DFT results

crystal & space group & method & result \\
\hline
Y₄Ir₃Ga & Pmm2 & r²SCAN & colour CIELAB (L*) 80; colour CIELAB (a*) 0.00; colour CIELAB (b*) 2; colour CIELAB (C*) 2 \\
C3H6F3O3SSe2 & P-1 & r2SCAN+rVV10 & nearest neighbours (C–H) 1.08 Å; nearest neighbours (C–F) 1.34 Å; nearest neighbours (O–S) 1.45 Å; nearest neighbours (C–Se) 1.95 Å \\
Ca8Ni2Ag & P-1 & r²SCAN & resistivity times mean free path along worst axis 27.2 ×10⁻¹⁶ Ω m² \\
CaLa₂YBi₄ & P2/m & r2SCAN+rVV10 & colour CIELAB (L*) 63; colour CIELAB (a*) 5; colour CIELAB (b*) -4; colour CIELAB (C*) 7 \\
Li₄InTaO₆ & C2 & HSE06 & calculated least direct gap 5.76 eV; calculated band gap with spin-orbit coupling 5.54 eV; calculated least direct gap with spin-orbit coupling 5.75 eV \\
Ta3Si & I-4 & r²SCAN & permittivity at 633 nm (ε1) 2.2; permittivity at 633 nm (ε2) 25 \\
Lu₄CoB₁₃ & P4/mnc & r²SCAN & energy of formation -0.56 eV/atom \\
C₂₅H₃₄O₃ & P1 & r2SCAN+rVV10 & elastic constant (C44) 7.4 GPa; elastic constant (C55) 6.1 GPa; elastic constant (C66) 3.8 GPa; elastic constant (C14) -0.9 GPa; elastic constant (C15) 1.2 GPa; elastic constant (C16) -1.3 GPa \\
MgHf₂Pt₂ & P4/mbm & r²SCAN & interband ε2 (3 eV) 13; interband ε2 (5 eV) 8.2 \\
CaEu2Al2Ge4 & C2/m & r²SCAN & magnetisation 0.80 T; spin polarisation at Fermi level 80 % \\
Hf₂Se₃ & C2/c & r²SCAN & permittivity at 633 nm (ε1) -1.3; permittivity at 633 nm (ε2) 4.2 \\
Y₈S₇ & Fm3̄m & r²SCAN & unscreened plasma energy of free electrons 3.23 eV; lowest plasmon 12.96 eV; plasmonic quality −ε1/ε2 at 633 nm 1.2; sunlight absorbed by an opaque piece 33 %; daylight through a 10 nm film 56 %; mean interband ε2 from 800 to 2500 nm 37 \\
ordered Rb₀.₂₅Na₀.₅Li₀.₂₅F & Cmcm & r²SCAN & distance to the next valence band 0.00 eV \\
HfZrBi & Pnma & r²SCAN & volume 23.5 Å³/atom \\
Sr₃PdSn₃Bi₂ & P6̄2m & r2SCAN+rVV10 & resistivity times mean free path along worst axis 25.0 ×10⁻¹⁶ Ω m² \\
Cs2Ag2ThSe4 & C2/m & r2SCAN + spin-orbit coupling & valence spin splitting 0.00 meV; valence spin splitting coefficient α 0.00 eV Å; conduction spin splitting 0.00 meV; conduction spin splitting coefficient α 0.00 eV Å \\